First-principles data

bare monoclinic ZrO2(-111), C atom (bonded to O and Co; one of 5 alike) of intact adsorbed dicobalt hexacarbonyl tert-butylacetylene, coverage 0.75 per nm² by r2SCAN ΔSCF on r2SCAN+rVV10 geometries (remark: not checked against measurements; at best metastable, as a reacted form is lower) => initial-state part of the C 1s shift (relative to C bonded to O and Co in gaseous CCTBA, a mean over 6 such atoms) -0.20 eV
O-site N in amorphous Ga-Zn mixed oxide ([Ga]:[Zn] = 2:1), at an O site originally bonded to Ga at 1.94 Å, Zn at 1.97 Å, Zn at 1.98 Å, Ga at 2.13 Å by r2SCAN (remark: a learned potential made the glass; not checked against measurements, and a related check on crystals missed; the RPA puts such levels lower in energy; one site in one model; includes a lasting rearrangement of the glass) => transition level ε(-/+) measured down from the CBM 1.41 eV
a-Ga-Zn-O (cation ratio Ga:Zn = 5:1), Ga atom (bonded to 4 O at 1.82 to 1.87 Å) (the higher in coupling of 2 such), defect-free, quenched sample 5 by r2SCAN (remark: such values missed their lab check; a learned potential made the glass) => ⁷¹Ga quadrupole coupling C_Q (eQV_zz/h) 20.1 MHz, EFG asymmetry parameter η 0.67
HfSiO4 (I41/amd), Si on Hf's site next to interstitial H, charge 0, spin 1/2, about C1 symmetry, nucleus: O with 2 Si at 1.66 to 1.68 Å and 1 Hf at 2.31 Å, 1.68 Å from the atom with the most spin by r2SCAN on HSE06 geometries (remark: this charge is never the stable one) => ¹⁷O NQCC -4.84 MHz, N↑ − N↓ in the atom's Voronoi cell 0.040 electrons
post-reactive complex in the gas-phase reaction of WH3(O)Cl with H2 to give WH4(O) and HCl, singlet by ωB97X-D3(BJ) => W-Cl internuclear distance for the bond broken in going from reactants to products 2.55 Å, Mayer bond order (MBO) of the W–Cl bond cleaved during the reaction 0.41, length of the H-H bond cleaved in the reaction 2.55 Å, Mayer index for the H–H bond that undergoes scission 0.00, distance between the W and H atoms that become bonded in the reaction 1.74 Å, MBO of the W–H bond that forms in the reaction 0.95
AlHCl(ads) → AlCl(ads) + H(ads) on Al/Cu-terminated θ-CuAl2(101) by rev-vdW-DF2 (remark: this method missed its lab check) => transition-state energy relative to the adsorbed reactant 0.33 eV
clean C54-TiSi2(001), surface Ti atom (bonded to H and 7 Si, and to C of the adsorbate; level with the adsorbate-free surface's top heavy atom) beside intact adsorbed SiH3(NiPr2), coverage 0.64 per nm² by r2SCAN on r2SCAN+rVV10 geometries (remark: the thin slab distorts; the surface is metastable, as it has a lower form; a bond of the surface opens) => atoms-in-molecules (AIM) charge on Ti in the ground state 1.25 e, Ti Bader charge (core-hole state, incl. hole charge) 0.85 e
amorphous Si2N2O with surface concentrations [NH2] = 1.7 nm⁻², [OH] = 3.4 nm⁻² and [NH] = 3.4 nm⁻², etch step (*N)(*O)2Si(OH) + H2O(g) + H2O(g) → (*O)2Si(OH)2 + *NH + H2O(g) (H2O breaking the Si-N back bond, with a second H2O as the proton's relay), at the Si that starts bonded to O at 1.62, O at 1.63, O at 1.63 and N at 1.71 Å, whose 1.71 Å bond breaks, 1.18 nm² cell by transition-state theory on r2SCAN+rVV10 (remark: this method missed its lab check on barriers; a higher saddle may lie on the way; a lower path may exist; its edge-sharing tetrahedra may be unusually reactive; one patch of a glass that a learned potential made; one site of one small amorphous model; the surface is metastable, as it has a lower form) => decadic logarithm of the barrier-crossing rate constant in s⁻¹ from the adsorbed state at 25 °C -18.7, decadic logarithm of the barrier-crossing rate constant in s⁻¹ from the adsorbed state at 250 °C -5.9, decadic logarithm of the barrier-crossing rate constant in s⁻¹ from the adsorbed state at 600 °C 0.8
monoclinic HfO2 (P21/c, No. 14), carbon–tungsten complex (CO–WHf), charge -2, spin 1, on the O site with 4 Hf at a mean 2.20 Å, about C1 symmetry, nucleus: Hf with 6 O at 2.06 to 2.28 Å and 1 C at 2.17 Å, 3.24 Å from the atom with the most spin by r2SCAN on HSE06 geometries => N↑ − N↓ in the atom's Voronoi cell 0.037 electrons
reaction Ru(EtCp)(dmpd)* → Ru(EtCp)* + dmpd* on Ru(10-15) precovered with 1.2 dmpd per nm², 1.69 nm² cell, dmpd: 2,4-dimethylpentadienyl by rev-vdW-DF2 => Ru–C distance in the transition state, breaking bond 2.52 Å, magnitude of the imaginary frequency at the transition state in the rigid-slab approximation 160 1/cm, net Bader charge of the adsorbate at the transition state -0.59 e, change in forward activation energy on including zero-point energy -0.01 eV
low-density amorphous InGaZnO4 (5.53 g/cm³), Zn atom (neighbours O at 1.92, 1.92 and 2.06 Å; H at 1.72 Å; nearest metal In at 2.80 Å; 1.72 Å from the defect) at an O vacancy with one H 2.2 Å away (charge -1; as H on metal; the missing O was bonded to 2 In and 1 Ga; the metals nearest to the vacant site are In at 1.4 Å, In at 1.9 Å, Ga at 2.9 Å, Zn at 3.0 Å and Ga at 3.1 Å) by HSE06 ΔSCF on r2SCAN geometries (remark: not checked against measurements; a learned potential made the glass; it may ionize in a larger cell; metals trap two of the electrons, and in HSE06 such forms are almost never as stable as charge +1; without the cell's charged background, about 0.2 eV higher per unit of positive charge) => Zn 2p XPS binding energy shift vs. the mean over Zn atoms in the defect-free film -0.31 eV
B-Ta2O5 (C2/c), Pd on Ta's site by r2SCAN (remark: the spin is unsure) => number of unpaired spins in charge state -5 0.0
a-In-Ga-O (cation ratio In:Ga = 1:5), O atom (bonded to 3 Ga; 2.26 Å from the defect) at interstitial H (charge -1; as a hydroxyl; nearest metals Ga at 2.2 Å, Ga at 2.3 Å, Ga at 2.3 Å, Ga at 2.6 Å and Ga at 2.7 Å) by r2SCAN (remark: not checked against measurements; a learned potential made the glass; metals trap two of the electrons, and in HSE06 such forms are almost never as stable as charge +1; includes a lasting rearrangement of the glass; without the cell's charged background, about 0.2 eV higher per unit of positive charge; with the core hole its sign may differ) => initial-state contribution to the O 1s binding energy shift from the average over O atoms in the defect-free film -0.27 eV, initial-state contribution to the O 1s binding energy shift, referenced to the same atom with no defect present -0.25 eV
homogeneous gas-phase protolytic reaction between TaBr3I2 and HI producing TaBr2I3 and HBr by ωB97M-V//ωB97X-D3(BJ) => Eckart tunnelling factor κ at 100 °C for the highest TS 1.2, Eckart tunnelling factor κ at 200 °C for the highest TS 1.1, Eckart tunnelling factor κ at 300 °C for the highest TS 1.1, Eckart tunnelling factor κ at 400 °C for the highest TS 1.1
adsorbed CF2C(O)CHC(CF)O → adsorbed CC(O)CHC(CF2)O + adsorbed F on η2-CuAl(001) with Al/Cu termination, lattice axes labelled so that b < c < a by harmonic transition-state theory on r2SCAN+rVV10//rev-vdW-DF2 (remark: the same calculation in rev-vdW-DF2 missed its lab check on barriers) => log10 of the forward rate coefficient in s⁻¹ at 200 °C 8.9, log10 of the forward rate coefficient in s⁻¹ at 300 °C 9.6, log10 of the forward rate coefficient in s⁻¹ at 400 °C 10.2, log10(k_rev/s⁻¹) at 300 °C, per site at unit coverages -13.7
bare W(110), band of the symmetric Mo-F stretch of F bonded to Mo and W (mixed with the W-F stretch of F bonded to Mo and W; one mode per cell) at the reacting site after the step MoF6 → MoF5* + F*, 1.1 nm² cell by r2SCAN+rVV10 (remark: not checked against measurements; the product may have lower forms) => IIR per cell (E ⊥ surface) 2.8 km/mol